DFT results

## C12H16Cl2AuN4O8 (space group P-1)
r2SCAN+D3(BJ) results
density ρ: 2.429 g/cm^3
mean nearest-neighbour distance: 1.208 Å
lattice parameter along the a axis: 7.573 Å
b-axis lattice constant: 7.681 Å
unit-cell parameter c: 8.062 Å
⟨d⟩ from the Au site to its 4 NNs: 2.183 Å

## Ga8Pb (space group I4/mmm)
DFT-r2SCAN results
density ρ: 7.128 g/cm^3
mean nearest-neighbour distance: 2.834 Å
⟨d⟩ from the Ga site to its 12 NNs: 3.028 Å

## PrPtPdAl (space group P63mc)
DFT-PBEsol results
density ρ: 10.22 g/cm^3
mean nearest-neighbour distance: 2.695 Å
lattice parameter along the a axis: 4.340 Å
unit-cell parameter c: 9.354 Å
⟨d⟩ from the Al site to its 6 NNs: 2.605 Å

## SnIn2Se3 (space group P2_1/m, #11)
rev-vdW-DF2 results
density ρ: 6.078 g/cm^3
mean nearest-neighbour distance: 2.894 Å
lattice parameter along the a axis: 7.243 Å
b-axis lattice constant: 4.195 Å
unit-cell parameter c: 10.52 Å
conventional unit cell angle β: 90.09 deg

## Cd3CrTe4 (space group P-43m, #215)
DFT-PBEsol results
density ρ: 5.711 g/cm^3
mean nearest-neighbour distance: 2.805 Å
lattice parameter along the a axis: 6.395 Å
⟨d⟩ from the Cd site to its 4 NNs: 2.798 Å

## Cu4Ag3Al (space group Pmm2, #25)
DFT-PBEsol results
density ρ: 9.104 g/cm^3
mean nearest-neighbour distance: 2.630 Å
lattice parameter along the a axis: 3.757 Å
b-axis lattice constant: 3.848 Å
unit-cell parameter c: 7.631 Å
⟨d⟩ from the Al site to its 12 NNs: 2.703 Å

## Sn2BO3Br (space group P321)
DFT-r2SCAN results
density ρ: 4.576 g/cm^3
mean nearest-neighbour distance: 1.902 Å
lattice parameter along the a axis: 4.876 Å
unit-cell parameter c: 6.628 Å
⟨d⟩ from the Sn site to its 3 NNs: 2.233 Å

## Pd9MnTa2 (space group P4/mmm, #123)
DFT-r2SCAN results
density ρ: 12.56 g/cm^3
mean nearest-neighbour distance: 2.716 Å
lattice parameter along the a axis: 3.924 Å
unit-cell parameter c: 11.80 Å
⟨d⟩ from the Ta site to its 12 NNs: 2.766 Å

## Al2Ni3RhHf2 (space group P3m1, #156)
DFT-r2SCAN results
density ρ: 9.753 g/cm^3
mean nearest-neighbour distance: 2.506 Å
lattice parameter along the a axis: 4.073 Å
unit-cell parameter c: 8.175 Å
⟨d⟩ from the Rh site to its 11 NNs: 2.684 Å

## Pb2MgSbAs (space group Cmc21)
DFT-HSE06 results
density ρ: 7.181 g/cm^3
mean nearest-neighbour distance: 2.837 Å
lattice parameter along the a axis: 4.551 Å
b-axis lattice constant: 16.68 Å
unit-cell parameter c: 7.744 Å
⟨d⟩ from the As site to its 6 NNs: 2.947 Å

## FeS6F2 (space group P-1, #2), spins alternating (100) planes
r2SCAN+rVV10 results
density ρ: 2.887 g/cm^3
mean nearest-neighbour distance: 1.999 Å

## Nb5MoCo4 (space group P4/mmm)
DFT-r2SCAN results
remark: doubtful: a missing or small moment may come from starting with too little spin, or none
density ρ: 9.082 g/cm^3
mean nearest-neighbour distance: 2.660 Å
lattice parameter along the a axis: 3.197 Å
unit-cell parameter c: 14.24 Å
⟨d⟩ from the Co site to its 14 NNs: 2.830 Å